DFT results

Compound; Space group; Case; Theory; Result
ScReAl; Cmcm; (011) face; r²SCAN; work function φ 3.82 eV
TiW3; Fm-3m; (211) face; r²SCAN; work function φ 4.08 eV
Cu16Mg7MnSn8Te32; I-42m; -; r2SCAN+rVV10; incompressibility 50 GPa
TaPt2; Immm; (013) face; r²SCAN; work function φ 4.99 eV
Ti4MoCo; Cmmm; (131) face, sites: 1; RPA, on RPBE's structures; RPA adsorption energy of N -2.58 eV
Cd32S32F; P-43m; treated as non-magnetic; r²SCAN; heat of formation -0.72 eV atom⁻¹
Ag2SnSe2S; Cmc2_1; -; HSE06; "hole Fermi surface complexity factor (HSE06) 1.8; smallest eigenvalue of the HSE06 hole effective mass tensor 1.07 m₀; HSE06-calculated hole mass mh along the highest-mass direction 1.85 m₀; smallest HSE06 direct gap between the top two valence bands near the band edge 0.08 eV; assured valence-band Fermi surface complexity factor Nv*K* from HSE06 1.3; assured hole density-of-states effective mass (HSE06) 1.36 m₀"
La3Au7Ge4; C2/m; (001) face; r²SCAN; work function φ 3.97 eV